Simulation summary

crystal	system	method	remark	segregation energy from its most stable site in bulk Ru (negative if bound) [eV]
interstitial carbon at an asymmetric 64° grain boundary in hexagonal close-packed ruthenium, boundary planes (8 -9 1 12)/(3 2 -5 -18)	site ranked 1 of 106 from the most stable by a learned potential, 0.8 solute atoms per nm²	RPBE	not checked against measurements	-1.41